Simulation summary

Calculations on CdPbSSe (R3m) with AM05 yield an electron band mass of 0.21 mₑ.
With LDA, we obtain for monoclinic ordered Mg$_{0.375}$Cd$_{0.625}$O (Pm) (remark: doubtful: the gap is so narrow that the bands may be inverted) an electron band mass of 0.13 mₑ.
Calculations on triclinic Li$_{3}$Te$_{4}$NbO$_{12}$ (P1) with GGA-PBE (remark: doubtful) yield an electron band mass of 2.25 mₑ.
With LDA, we obtain for rhombohedral Zr$_{2}$HgCdS$_{6}$ (R32) (+1.6% equibiaxial strain in (0001), other strain components zero) an electron band mass of 0.39 mₑ.
With GGA-PBE, we obtain for tetragonal VAlSe$_{4}$ (I$\bar{4}$) (remark: doubtful: the gap is so narrow that the bands may be inverted) an electron band mass of 0.75 mₑ.
With GGA-PBEsol, we obtain for monoclinic KSbO$_{2}$ (C2/c) an electron band mass of 0.65 mₑ.
With r2SCAN+rVV10, we obtain for hexagonal ordered W$_{0.25}$Mo$_{0.75}$Te$_{2}$ (P$\bar{6}$m2) ([1$\bar{1}$00] axis strained uniaxially by +3%) (remark: doubtful) an electron band mass of 0.84 mₑ.
With WC, we obtain for a freestanding sheet of SnZrS$_{4}$ (+1% in-plane biaxial strain) (remark: doubtful: the gap is so narrow that the bands may be inverted) an electron band mass of 0.40 mₑ.
With LDA, we obtain for monoclinic GeSiN$_{2}$O (Cc) ((100) plane strained biaxially by +1.5%) an electron band mass of 0.46 mₑ.
Calculations on orthorhombic ordered Sn$_{0.75}$Si$_{0.25}$O$_{2}$ (Cmmm) with LDA yield an electron band mass of 0.21 mₑ.
With revPBE, we obtain for orthorhombic ordered Sn$_{0.25}$Si$_{0.75}$C (Amm2) an electron band mass of 0.30 mₑ.
Calculations on Ba3HfZr2O9 (Cmmm) (+1.5% biaxial strain in the (001) plane) with GGA-PBE yield an electron band mass of 0.48 mₑ.
Calculations on Cd2MnSeTe2 (Imm2) (-1% biaxial strain in the (001) plane) with GGA-PBEsol (remark: doubtful: the gap is so narrow that the bands may be inverted) yield an electron band mass of 0.04 mₑ.
Calculations on rhombohedral TiSiC$_{2}$ (R3m) with GGA-PBEsol (remark: doubtful) yield an electron band mass of 0.75 mₑ.
With r2SCAN+D3(BJ), we obtain for InAl2Sb2As (P3m1) (at 6 GPa) an electron band mass of 0.11 mₑ.
Calculations on tetragonal ZrHfPb$_{2}$O$_{6}$ (P4/mmm) with r²SCAN (remark: doubtful) yield an electron band mass of 0.29 mₑ.
Calculations on tetragonal Zr$_{2}$Pb$_{3}$O$_{7}$ (I4/mmm) (at 3 gigapascals) with mBJ yield an electron band mass of 0.49 mₑ.
With GGA-PBE, we obtain for CsInPb2F6 (R3) an electron band mass of 0.86 mₑ.
With RPBE, we obtain for PbAl2HfO6 (P4/mmm) (at 6 GPa) an electron band mass of 0.52 mₑ.
Calculations on monoclinic NbTaLi$_{2}$O$_{6}$ (C2) ((100) plane strained biaxially by -1%) with GGA-PBEsol yield an electron band mass of 1.46 mₑ.
Calculations on monoclinic BaNCOCl (P2$_{1}$/m) with GGA-PBEsol yield an electron band mass of 0.75 mₑ.
Calculations on rhombohedral InYSc$_{2}$O$_{6}$ (R3) ((0001) plane strained biaxially by +1%) with r²SCAN yield an electron band mass of 0.53 mₑ.
With PBE+D3(BJ), we obtain for hexagonal Ba$_{2}$H$_{3}$NO$_{6}$ (P$\bar{6}$2m) ([0001] axis strained uniaxially by +2%) an electron band mass of 3.94 mₑ.
With PBE+D3(BJ), we obtain for monoclinic Sn$_{3}$S$_{2}$Se$_{4}$ (Cm) an electron band mass of 0.29 mₑ.
With GGA-PBEsol, we obtain for a sheet of Sb2S3 an electron band mass of 0.20 mₑ.
Calculations on cubic ordered CdTe$_{0.25}$S$_{0.75}$ (P$\bar{4}$3m) ([111] axis strained uniaxially by +1.6%) with LDA yield an electron band mass of 0.07 mₑ.
With GGA-PBEsol, we obtain for monoclinic Cd$_{2}$YKCl$_{8}$ (Cm) an electron band mass of 0.52 mₑ.
Calculations on orthorhombic SnHfPb$_{2}$O$_{6}$ (Pmm2) with GGA-PBE yield an electron band mass of 0.34 mₑ.
With GFN1-xTB (tight binding), we obtain for 2H-WSe$_{2}$ (shear strain of +1.5% between the [1$\bar{1}$00] and [0001] directions) (remark: doubtful) an electron band mass of 0.56 mₑ.
With PBE+D3, we obtain for thenardite (Na2SO4) (Fddd) an electron band mass of 0.53 mₑ.
Calculations on orthorhombic Ti$_{2}$SrSnO$_{6}$ (Amm2) with GGA-PBEsol yield an electron band mass of 0.79 mₑ.
Calculations on trigonal Ga$_{4}$Te$_{2}$SeS (P3m1) with PBE+D3(BJ) (remark: doubtful: the gap is so narrow that the bands may be inverted) yield an electron band mass of 0.12 mₑ.